Crystal & Symmetry & System & Method & Remark & Result \\
\hline
β-gallia & C2/m, No. 12 & titanium–lithium defect pair (TiGa–LiGa), charge 0, spin 1/2, on the Ga site with 4 O at a mean 1.84 Å and the Ga site with 6 O at a mean 2.00 Å, about C1 symmetry, nucleus: Ga with 4 O at 1.82 to 1.86 Å, 3.3 Å from the atom with the most spin & r2SCAN on HSE06 geometries & - & CQ(⁶⁹Ga) 16.3 MHz; net unpaired spin inside the atomic Voronoi polyhedron -0.002 electrons \\
alpha-gallium(III) nitride & - & substitutional platinum on the gallium site (PtGa), charge -1, spin 1, about C3v symmetry, nucleus: Ga with 4 N at 1.93 to 1.95 Å, 6.38 Å from the atom with the most spin, mean of 6 alike & r2SCAN on HSE06 geometries & the sign means little, as η is near 1 & CQ(⁶⁹Ga) 3.39 MHz \\